Relaxed structures from a DFT study of Cd on B's site at the B core of the 30° Shockley partial in BAs (F-43m)

They can include metastable forms and reference structures, such as a clean host or a free molecule. Learned potentials proposed many of the starting structures, and made any amorphous part.

The defect in the dipole's cell (As288B287Cd, charge -1), relaxed in r2SCAN:
576
Lattice="18.0959 -16.6167 0.8433 17.1672 16.6167 -0.6945 0 0 13.5337" pbc="T T T"
As 10.54 7.951 -0.267
B 12.509 8.635 -0.169
B 24.26 8.631 -0.211
B 14.547 3.066 -0.057
As 14.489 5.119 -0.114
As 20.403 5.174 -0.094
B 16.416 5.808 -0.094
B 22.343 5.869 -0.138
As 16.148 7.831 -0.111
As 22.32 7.931 -0.148
Cd 18.406 8.62 -0.111
As 12.541 10.72 -0.148
As 18.426 11.013 -0.062
B 14.519 11.402 -0.085
B 20.409 11.461 -0.092
As 18.51 2.415 -0.02
B 20.449 3.106 -0.047
As 14.571 13.479 -0.017
As 20.44 13.505 -0.04
B 16.543 14.186 0.007
As 16.663 -0.352 0.088
B 12.788 0.316 0.078
B 18.593 0.342 0.067
B 22.657 -2.411 0.223
As 10.899 -0.398 0.153
B 10.934 -2.478 0.257
As 24.708 -5.854 0.379
B 9.048 -5.306 0.402
As 9.049 -3.286 0.398
As 26.688 -3.018 0.421
As 7.086 -5.941 0.499
B 26.68 -5.131 0.471
B 5.2 -2.433 0.609
As 5.237 -0.348 0.744
B 28.709 -2.374 0.773
B 3.345 0.362 0.829
As 34.772 -0.34 0.971
B 32.856 0.363 1.018
As 3.545 2.443 1.008
B 5.551 3.116 1.083
As 28.856 -0.295 1.155
As 5.591 5.194 1.157
B 29.116 3.186 1.296
As 29.141 5.235 1.323
B 7.576 5.856 1.32
B 25.257 5.909 1.444
B 9.554 8.661 1.392
As 9.642 2.362 1.5
As 27.183 2.521 1.487
As 11.553 5.165 1.498
As 23.327 5.189 1.541
As 25.249 7.958 1.452
As 21.44 2.41 1.647
B 11.599 3.085 1.564
B 23.364 3.122 1.583
As 17.468 5.176 1.61
B 13.514 5.858 1.561
As 13.455 7.946 1.575
B 15.394 8.618 1.61
B 21.406 8.606 1.608
As 15.491 10.707 1.605
As 21.337 10.681 1.578
B 21.536 0.342 1.727
As 15.571 2.405 1.661
B 17.518 3.104 1.66
B 19.452 5.799 1.652
B 17.44 11.477 1.658
As 17.478 13.523 1.722
B 19.458 14.179 1.683
B 17.749 -13.466 1.845
As 8.092 -0.566 1.752
As 13.745 -0.365 1.804
As 19.601 -0.35 1.76
As 25.4 -0.297 1.752
B 9.901 0.31 1.81
B 15.676 0.337 1.772
As 19.546 7.818 1.834
As 15.791 -14.165 1.855
As 17.797 -11.396 1.907
B 19.759 -10.708 1.924
As 19.777 -8.634 1.949
B 15.867 -7.941 1.946
As 15.851 -5.875 1.934
B 17.796 -5.183 1.922
As 17.752 -3.113 1.873
B 13.837 -2.434 1.887
B 19.697 -2.421 1.87
B 13.915 -10.694 1.958
As 13.922 -8.633 1.976
B 21.74 -7.948 1.992
As 21.736 -5.87 1.974
B 11.945 -5.211 1.991
B 23.699 -5.175 2.035
As 11.913 -3.145 1.951
As 23.668 -3.096 1.964
B 25.621 -2.36 2.021
As 25.686 -8.661 2.14
B 10.03 -7.982 2.078
As 10.016 -5.933 2.085
B 8.07 -2.571 2.083
As 27.674 -5.855 2.208
B 6.115 -5.256 2.217
B 27.17 0.568 2.173
As 6.13 -3.199 2.251
B 29.66 -5.193 2.377
B 6.349 0.327 2.415
As 29.706 -3.112 2.45
B 31.71 -2.435 2.527
As 2.384 -0.347 2.506
B 0.464 0.362 2.554
As 31.907 -0.349 2.696
B 30.03 0.351 2.775
As 6.554 2.391 2.77
As 30.083 2.455 2.927
B 28.173 5.922 3.036
B 8.573 3.029 3.095
B 26.212 3.284 3.139
As 8.571 5.138 3.059
As 26.213 5.288 3.132
As 10.523 7.951 3.13
B 10.543 5.851 3.154
B 12.479 8.635 3.237
B 24.31 8.623 3.193
As 12.534 10.723 3.243
As 12.617 2.4 3.305
As 24.33 2.453 3.279
B 14.571 3.1 3.329
As 20.425 5.116 3.317
As 14.521 5.174 3.27
B 16.48 5.861 3.292
B 22.356 5.863 3.251
As 16.464 7.934 3.271
As 22.383 7.935 3.261
B 18.438 8.611 3.347
As 18.431 10.698 3.301
B 14.517 11.401 3.301
B 20.385 11.388 3.288
As 20.416 13.462 3.34
B 18.614 0.337 3.447
B 24.364 0.363 3.391
As 18.518 2.406 3.364
B 20.47 3.066 3.359
As 14.562 13.483 3.377
B 16.528 14.211 3.417
As 18.701 -14.167 3.526
As 16.681 -0.355 3.468
As 22.48 -0.344 3.459
B 12.739 0.332 3.482
B 14.848 -13.457 3.574
B 20.677 -13.47 3.551
As 14.881 -11.391 3.628
As 20.731 -11.399 3.617
B 16.83 -10.701 3.609
As 16.843 -8.632 3.632
B 18.795 -7.944 3.636
As 18.783 -5.873 3.624
B 14.869 -5.189 3.626
B 20.737 -5.185 3.645
As 14.827 -3.122 3.58
As 20.695 -3.114 3.588
B 10.927 -2.459 3.645
B 16.762 -2.424 3.553
B 22.643 -2.412 3.609
As 10.808 -0.394 3.557
B 22.706 -10.721 3.68
As 11.012 -8.651 3.745
As 22.728 -8.638 3.701
B 12.949 -7.949 3.68
As 12.932 -5.889 3.671
B 24.7 -7.953 3.797
As 24.71 -5.857 3.761
B 9.032 -5.238 3.793
As 9.018 -3.172 3.792
As 26.703 -3.033 3.798
As 7.096 -5.935 3.885
B 26.686 -5.139 3.852
B 5.206 -2.475 3.99
B 27.232 0.563 3.996
B 28.736 -2.391 4.136
As 5.34 -0.387 4.1
B 3.413 0.351 4.185
As 28.989 -0.318 4.415
As 34.744 -0.329 4.393
B 32.823 0.367 4.434
As 3.558 2.435 4.384
B 5.555 3.109 4.456
As 5.594 5.19 4.536
B 29.137 3.194 4.645
As 27.218 2.511 4.716
As 29.15 5.238 4.696
B 7.576 5.854 4.702
B 9.544 8.661 4.783
As 9.619 2.355 4.889
B 11.592 3.082 4.95
As 11.554 5.164 4.88
As 23.331 5.187 4.936
B 13.522 5.861 4.942
B 25.262 5.911 4.859
As 13.506 7.942 4.923
As 25.27 7.96 4.864
B 21.353 8.615 4.944
As 25.528 -0.284 5.011
As 15.579 2.411 5.042
As 21.443 2.392 5.049
B 17.524 3.101 5.041
B 23.362 3.119 4.977
As 17.472 5.172 4.992
B 19.424 5.854 4.985
As 19.395 7.931 5.006
B 15.48 8.623 4.961
As 15.497 10.702 4.987
As 21.341 10.679 4.962
B 17.464 11.394 5.004
B 15.689 0.34 5.14
B 21.522 0.329 5.145
As 17.501 13.473 5.067
B 19.463 14.166 5.057
As 15.782 -14.163 5.247
B 17.744 -13.465 5.236
As 13.765 -0.36 5.168
As 19.592 -0.355 5.165
B 9.795 0.301 5.248
As 17.794 -11.395 5.293
B 13.921 -10.692 5.338
B 19.757 -10.706 5.31
As 19.776 -8.632 5.333
B 15.869 -7.94 5.329
As 15.851 -5.875 5.319
B 17.796 -5.184 5.307
As 11.919 -3.143 5.327
As 17.751 -3.115 5.259
As 23.682 -3.088 5.341
B 13.843 -2.432 5.264
B 19.694 -2.424 5.257
As 13.927 -8.632 5.359
B 21.74 -7.945 5.376
As 21.739 -5.867 5.356
B 11.951 -5.21 5.369
B 23.705 -5.169 5.415
B 25.646 -2.348 5.384
As 25.68 -8.662 5.527
B 10.046 -7.982 5.458
As 10.024 -5.934 5.451
B 8.044 -2.563 5.548
As 27.669 -5.853 5.596
B 6.116 -5.261 5.602
As 6.116 -3.211 5.651
B 29.653 -5.185 5.768
As 29.69 -3.1 5.848
B 31.688 -2.43 5.92
As 8.033 -0.559 5.911
As 2.412 -0.356 5.864
B 6.232 0.336 5.852
B 0.497 0.365 5.92
As 31.805 -0.337 6.111
B 29.856 0.386 6.199
As 6.527 2.399 6.163
As 30.033 2.467 6.318
As 8.569 5.14 6.443
B 28.183 5.909 6.418
B 8.564 3.034 6.481
B 26.277 3.111 6.51
As 26.253 5.194 6.508
B 10.547 5.852 6.535
As 10.544 7.95 6.5
B 22.344 5.869 6.629
As 22.331 7.934 6.619
B 12.523 8.634 6.599
B 24.274 8.635 6.555
As 12.545 10.72 6.619
B 24.517 0.372 6.739
As 12.628 2.403 6.685
As 18.512 2.408 6.747
As 24.358 2.431 6.653
B 14.578 3.105 6.71
B 20.452 3.094 6.72
As 14.526 5.178 6.653
As 20.404 5.165 6.673
B 16.484 5.863 6.675
As 16.464 7.937 6.661
B 18.425 8.621 6.665
As 18.425 10.696 6.692
B 14.525 11.398 6.682
B 20.379 11.382 6.671
As 14.572 13.476 6.75
As 20.401 13.455 6.727
As 22.567 -0.357 6.819
B 12.799 0.333 6.844
B 18.595 0.337 6.834
B 16.549 14.172 6.774
As 18.712 -14.166 6.907
B 20.685 -13.472 6.929
B 16.758 -2.424 6.937
As 10.905 -0.386 6.919
As 16.664 -0.353 6.855
B 14.825 -13.464 6.964
As 14.873 -11.394 7.015
As 20.733 -11.4 6.998
B 16.826 -10.703 6.994
As 16.841 -8.633 7.017
B 18.795 -7.944 7.021
As 18.785 -5.872 7.007
B 14.867 -5.188 7.01
B 20.741 -5.183 7.028
As 14.823 -3.12 6.965
As 20.702 -3.112 6.969
B 10.94 -2.47 7.023
B 22.66 -2.42 6.99
B 22.707 -10.723 7.061
As 11.02 -8.651 7.129
As 22.724 -8.639 7.083
B 12.955 -7.951 7.064
As 12.93 -5.888 7.055
As 24.706 -5.855 7.146
B 24.692 -7.952 7.18
B 9.056 -5.302 7.169
B 26.678 -5.13 7.238
As 9.054 -3.282 7.165
As 26.686 -3.018 7.188
As 7.095 -5.938 7.265
B 5.176 -2.474 7.375
B 28.705 -2.373 7.54
As 5.225 -0.371 7.509
B 3.342 0.356 7.595
As 34.774 -0.348 7.738
B 32.858 0.359 7.785
As 3.545 2.439 7.774
B 5.548 3.114 7.849
As 28.854 -0.294 7.922
As 5.59 5.192 7.923
B 29.117 3.186 8.063
As 29.144 5.234 8.091
B 7.573 5.855 8.085
B 25.263 5.907 8.206
As 25.27 7.957 8.206
B 9.547 8.661 8.15
As 9.646 2.365 8.266
As 27.185 2.52 8.255
B 11.605 3.091 8.331
B 23.368 3.116 8.345
As 11.56 5.17 8.261
As 23.333 5.184 8.303
B 13.525 5.865 8.324
As 13.508 7.945 8.307
As 19.396 7.931 8.315
B 21.355 8.617 8.318
As 21.344 10.681 8.343
As 15.576 2.411 8.428
As 21.448 2.391 8.401
B 17.522 3.1 8.425
As 17.472 5.172 8.376
B 19.424 5.853 8.36
B 15.481 8.626 8.354
As 15.496 10.705 8.379
B 17.461 11.395 8.399
B 19.456 14.167 8.445
As 8.093 -0.564 8.516
As 19.603 -0.355 8.527
As 25.401 -0.298 8.52
B 15.678 0.34 8.537
B 21.541 0.328 8.487
As 17.496 13.475 8.455
As 15.793 -14.167 8.622
B 17.749 -13.463 8.612
As 17.753 -3.115 8.64
B 19.697 -2.424 8.636
As 13.748 -0.361 8.57
B 9.903 0.313 8.576
As 17.796 -11.394 8.674
B 13.917 -10.694 8.726
B 19.758 -10.707 8.691
As 13.926 -8.633 8.745
As 19.776 -8.634 8.717
B 15.869 -7.941 8.714
As 15.852 -5.875 8.701
As 21.735 -5.87 8.741
B 17.797 -5.184 8.689
As 11.916 -3.143 8.717
As 23.668 -3.098 8.733
B 13.839 -2.432 8.653
B 10.044 -7.981 8.837
B 21.738 -7.948 8.76
B 11.949 -5.209 8.757
B 23.698 -5.175 8.803
B 8.07 -2.57 8.846
B 25.62 -2.36 8.789
As 25.681 -8.661 8.902
As 10.022 -5.932 8.851
B 27.169 0.568 8.942
As 27.673 -5.854 8.972
B 6.121 -5.256 8.98
As 6.13 -3.202 9.018
B 29.66 -5.191 9.141
As 29.703 -3.11 9.214
B 6.344 0.318 9.177
B 31.706 -2.436 9.291
As 2.382 -0.355 9.27
B 0.467 0.367 9.312
As 31.904 -0.35 9.461
B 30.028 0.352 9.541
As 6.551 2.387 9.533
As 30.083 2.455 9.695
As 8.571 5.137 9.822
B 28.173 5.922 9.803
B 8.572 3.027 9.859
B 26.211 3.284 9.906
As 26.212 5.288 9.899
B 10.543 5.852 9.914
As 10.525 7.952 9.87
B 24.311 8.622 9.913
As 24.33 2.453 10.045
As 20.426 5.114 10.028
As 14.521 5.174 10.037
B 22.357 5.862 10.003
As 22.385 7.934 9.973
B 12.481 8.635 9.964
B 18.441 8.611 9.983
As 12.536 10.724 10.003
As 12.617 2.4 10.072
As 18.518 2.406 10.127
B 14.571 3.1 10.095
B 20.47 3.064 10.079
B 16.48 5.861 10.057
As 16.465 7.933 10.05
As 18.432 10.696 10.081
B 14.519 11.402 10.073
B 20.385 11.387 10.053
As 14.562 13.484 10.137
As 20.417 13.462 10.107
B 16.526 14.215 10.142
As 16.681 -0.355 10.233
As 22.48 -0.344 10.225
B 12.74 0.331 10.248
B 18.614 0.337 10.211
B 24.364 0.364 10.158
As 18.703 -14.164 10.29
B 14.848 -13.457 10.341
B 20.678 -13.469 10.316
As 14.828 -3.122 10.347
B 16.762 -2.425 10.319
As 10.808 -0.394 10.324
As 14.881 -11.391 10.396
As 20.731 -11.398 10.383
B 16.83 -10.7 10.377
B 22.706 -10.719 10.445
As 16.843 -8.631 10.401
B 12.949 -7.949 10.448
B 18.795 -7.943 10.405
As 12.933 -5.888 10.438
As 18.783 -5.873 10.392
B 14.87 -5.189 10.393
B 20.737 -5.184 10.413
As 20.695 -3.114 10.356
B 10.927 -2.459 10.41
B 22.643 -2.411 10.378
As 11.012 -8.65 10.512
As 22.728 -8.637 10.467
As 24.711 -5.856 10.529
B 24.701 -7.952 10.563
As 7.096 -5.936 10.647
B 9.032 -5.238 10.557
B 26.686 -5.138 10.618
As 9.017 -3.172 10.556
As 26.702 -3.033 10.565
B 5.206 -2.475 10.756
B 27.231 0.564 10.765
B 28.736 -2.391 10.902
As 5.341 -0.387 10.868
B 3.414 0.351 10.948
As 34.743 -0.326 11.136
As 3.558 2.436 11.148
As 28.989 -0.318 11.182
B 32.822 0.368 11.196
B 5.556 3.111 11.22
As 5.595 5.191 11.301
B 29.135 3.195 11.413
As 27.216 2.513 11.484
As 29.148 5.239 11.463
B 7.578 5.855 11.467
As 19.555 7.82 11.485
B 9.554 8.662 11.54
As 11.546 5.159 11.643
B 25.255 5.913 11.622
As 25.248 7.96 11.618
As 9.616 2.352 11.654
B 11.586 3.075 11.714
B 23.358 3.124 11.74
As 23.324 5.191 11.699
B 19.454 5.8 11.692
B 13.509 5.854 11.704
As 13.453 7.942 11.653
B 15.393 8.616 11.701
B 21.416 8.604 11.651
As 21.336 10.678 11.728
As 25.527 -0.282 11.779
As 15.575 2.406 11.809
As 21.435 2.411 11.802
B 17.521 3.106 11.806
As 17.471 5.178 11.757
As 15.495 10.704 11.761
B 17.445 11.473 11.753
As 17.482 13.519 11.8
B 19.464 14.177 11.82
As 13.763 -0.364 11.934
As 19.59 -0.351 11.931
B 15.688 0.337 11.905
B 21.517 0.341 11.904
As 15.782 -14.162 12.013
B 17.745 -13.465 12.001
As 17.751 -3.114 12.026
B 13.841 -2.434 12.031
B 19.694 -2.421 12.024
B 9.793 0.297 12.014
As 17.795 -11.395 12.059
B 13.919 -10.691 12.105
B 19.757 -10.705 12.076
As 13.924 -8.631 12.127
As 19.777 -8.631 12.101
B 15.867 -7.94 12.097
B 21.742 -7.945 12.143
As 15.851 -5.874 12.086
As 21.74 -5.866 12.124
B 11.948 -5.212 12.136
B 17.796 -5.183 12.074
As 11.917 -3.146 12.093
As 23.681 -3.084 12.11
B 10.03 -7.983 12.219
As 10.018 -5.935 12.217
B 23.706 -5.167 12.183
B 25.646 -2.347 12.152
As 25.687 -8.661 12.289
B 8.045 -2.563 12.312
As 27.671 -5.852 12.36
B 6.111 -5.261 12.367
As 6.119 -3.207 12.418
B 29.654 -5.186 12.531
As 29.693 -3.1 12.612
As 2.415 -0.348 12.628
B 6.237 0.347 12.616
B 31.69 -2.428 12.684
As 8.033 -0.559 12.677
B 0.496 0.363 12.679
As 31.808 -0.335 12.876
As 6.529 2.405 12.927
B 29.858 0.386 12.965
As 30.033 2.468 13.085
B 8.564 3.035 13.247
As 8.569 5.141 13.21
B 28.177 5.91 13.185
B 26.272 3.115 13.278
As 26.246 5.198 13.275
B 10.545 5.851 13.301
As 24.351 2.437 13.42
B 24.514 0.377 13.506
As 12.609 2.377 13.451
As 22.562 -0.344 13.586
As 18.712 -14.166 13.67
B 14.825 -13.463 13.73
B 20.686 -13.472 13.694
As 14.822 -3.12 13.731
As 20.702 -3.109 13.736
B 16.757 -2.423 13.704
As 14.872 -11.393 13.781
As 20.735 -11.4 13.764
B 16.826 -10.703 13.761
B 22.71 -10.723 13.827
As 16.841 -8.633 13.784
As 22.73 -8.639 13.85
B 12.945 -7.951 13.831
B 18.796 -7.943 13.788
As 12.926 -5.889 13.822
As 18.785 -5.871 13.774
B 14.865 -5.188 13.777
B 20.741 -5.181 13.795
As 11.004 -8.651 13.895
B 24.701 -7.952 13.946
